Computed values

Q: What does DD-r2SCAN give for Al on Sn's site next to Nb on Sn's site in rutile SnO2 in P42/mnm (in its lowest form at each charge) (remark: not checked against measurements)?
A: The algebraically smallest eigenvalue of Pij, the elastic dipole tensor, in the 0 charge state (positive if the crystal expands) is -18.8 eV, the P2 (q = 0), elastic dipole tensor eigenvalue with P1 ≤ P2 ≤ P3 (positive for expansion) is -14.2 eV and the elastic dipole tensor, max. principal value (q = 0, > 0 for expansion) is -9.6 eV.

Task: estimate the DD-r2SCAN result for Au on Si's site next to Sb on Si's site in diamond cubic Si in Fd-3m (in its lowest form at each charge).
Answer: algebraically smallest eigenvalue of Pij, the elastic dipole tensor, in the -1 charge state with EF at the valence-band edge (positive if the crystal expands) 4.0 eV, elastic dipole tensor, middle principal component, q = -1, EF at VBM, positive if the defect expands the lattice 11.0 eV and elastic dipole tensor, max. principal value (q = -1, EF at VBM, > 0 for expansion) 12.5 eV

Q: What does r²SCAN give for the zinc–fluorine complex (Zn_{Ga}–F_{i}) in gallium nitride (most stable geometry for each charge state) (remark: the pair may not be bound; not checked against measurements)?
A: The algebraically smallest eigenvalue of Pij, the elastic dipole tensor, in the -2 charge state with EF at the valence-band edge (positive if the crystal expands) is 10.8 eV, the elastic dipole tensor, middle principal component, q = -2, EF at VBM, positive if the defect expands the lattice is 12.0 eV and the elastic dipole tensor, max. principal value (q = -2, EF at VBM, > 0 for expansion) is 16.2 eV.

Task: estimate the GGA-PBEsol result for an interstitial iron atom in hafnon (hafnium silicate) (most stable configuration on the diffusion path) (remark: the supercell may bias an open shell's anisotropy; not checked against measurements).
Answer: algebraically smallest eigenvalue of Pij, the elastic dipole tensor, in the +3 charge state with EF at the valence-band edge (positive if the crystal expands) 12.5 eV, elastic dipole tensor, middle principal component, q = +3, EF at VBM, positive if the defect expands the lattice 12.8 eV and elastic dipole tensor, max. principal value (q = +3, EF at VBM, > 0 for expansion) 21.6 eV

Q: What does HSE06 give for a niobium-on-indium substitution in indium phosphide (most stable geometry for each charge state)?
A: The algebraically smallest eigenvalue of Pij, the elastic dipole tensor, in the +1 charge state with EF at the valence-band edge (positive if the crystal expands) is -1.5 eV, the elastic dipole tensor, middle principal component, q = +1, EF at VBM, positive if the defect expands the lattice is -1.5 eV and the elastic dipole tensor, max. principal value (q = +1, EF at VBM, > 0 for expansion) is -0.5 eV.

Q: What does DD-r2SCAN give for an interstitial nickel atom in gallium arsenide (most stable geometry for each charge state)?
A: The algebraically smallest eigenvalue of Pij, the elastic dipole tensor, in the +1 charge state with EF at the valence-band edge (positive if the crystal expands) is 1.5 eV, the elastic dipole tensor, middle principal component, q = +1, EF at VBM, positive if the defect expands the lattice is 4.2 eV and the elastic dipole tensor, max. principal value (q = +1, EF at VBM, > 0 for expansion) is 4.2 eV.

Q: What does DD-r2SCAN give for the calcium–calcium complex (Ca_{Al}–Ca_{Al}) in corundum (alumina) (most stable geometry for each charge state) (remark: not checked against measurements)?
A: The algebraically smallest eigenvalue of Pij, the elastic dipole tensor, in the 0 charge state (positive if the crystal expands) is 31.0 eV, the P2 (q = 0), elastic dipole tensor eigenvalue with P1 ≤ P2 ≤ P3 (positive for expansion) is 42.9 eV and the elastic dipole tensor, max. principal value (q = 0, > 0 for expansion) is 54.3 eV.

Task: estimate the DD-r2SCAN result for the carbon–germanium complex (C_{O}–Ge_{Si}) in alpha-quartz silica in P3_221, no. 154 (most stable geometry for each charge state) (remark: the supercell may bias an open shell's anisotropy; not checked against measurements).
Answer: algebraically smallest eigenvalue of Pij, the elastic dipole tensor, in the -1 charge state with EF at the valence-band edge (positive if the crystal expands) -0.1 eV, elastic dipole tensor, middle principal component, q = -1, EF at VBM, positive if the defect expands the lattice 1.6 eV and elastic dipole tensor, max. principal value (q = -1, EF at VBM, > 0 for expansion) 7.5 eV

Q: What does r²SCAN give for Ga on Sb's site next to Te on Sb's site in zinc-blende GaSb in F-43m (in its lowest form at each charge) (remark: not checked against measurements)?
A: The algebraically smallest eigenvalue of Pij, the elastic dipole tensor, in the -1 charge state with EF at the valence-band edge (positive if the crystal expands) is -2.2 eV, the elastic dipole tensor, middle principal component, q = -1, EF at VBM, positive if the defect expands the lattice is -2.0 eV and the elastic dipole tensor, max. principal value (q = -1, EF at VBM, > 0 for expansion) is -1.5 eV.

Q: What does DD-r2SCAN give for the silicon–vacancy complex (Si_{As}–Vac_{B}) in c-boron arsenide (most stable geometry for each charge state) (remark: not checked against measurements)?
A: The algebraically smallest eigenvalue of Pij, the elastic dipole tensor, in the 0 charge state (positive if the crystal expands) is -5.2 eV, the P2 (q = 0), elastic dipole tensor eigenvalue with P1 ≤ P2 ≤ P3 (positive for expansion) is 0.2 eV and the elastic dipole tensor, max. principal value (q = 0, > 0 for expansion) is 0.2 eV.

Task: estimate the HSE06 result for an interstitial chromium atom in boron nitride in F-43m, no. 216 (most stable configuration on the diffusion path) (remark: not checked against measurements).
Answer: algebraically smallest eigenvalue of Pij, the elastic dipole tensor, in the 0 charge state (positive if the crystal expands) 22.9 eV, P2 (q = 0), elastic dipole tensor eigenvalue with P1 ≤ P2 ≤ P3 (positive for expansion) 38.1 eV and elastic dipole tensor, max. principal value (q = 0, > 0 for expansion) 63.3 eV

Q: What does RPBE give for the gallium–vacancy complex (Ga_{Ni}–Vac_{Ni}) in nickel (most stable configuration on the diffusion path) (remark: this method missed its lab check)?
A: The lowest principal elastic dipole moment (positive sign: defect expands the lattice) is -2.3 eV, the middle principal value of the elastic dipole tensor Pij (positive = expands the crystal) is -1.5 eV and the elastic dipole tensor, max. principal value (> 0 for expansion) is -1.1 eV.